DFT results

* Ti(0001) on NaCl(001) (rock salt structure): r²SCAN+rVV10 with HSE06 band edges electron barrier 1.54 eV
* orthorhombic W₂C(010) grown on orthorhombic Mo₂C(010), coincidence cell 3: r²SCAN+rVV10 work of separation 7.58 J/m², shortest distance across 2.10 Å, contact potential 0.318 eV